Computed values

interstitial oxygen near the interface between amorphous HfO2 and the underlying amorphous InGa3Zn2O8, site in a-HfO2 at 0.7 Å from interface no. 1, bound to 2 O in the +2 state and to 2 Hf plus 2 Zn in the -2 state by HISS (remark: one site in one model; not converged with the cell's size; the same calculation in HSE06 missed its lab check) -> Fermi level above the amorphous InGa3Zn2O8 VBM at which charge states +2 and +1 have equal formation energy 1.65 eV
substitutional La on an Al site near the amorphous Al2O3/amorphous InGa3Zn2O8 interface, layer: amorphous InGa3Zn2O8, distance from interface 1: 0.4 Å, bonded atoms: 5 O by HISS (remark: one site in one model; a metastable level in HSE06; not converged with the cell's size) -> Fermi level above the amorphous InGa3Zn2O8 VBM at which charge states +1 and 0 have equal formation energy 1.22 eV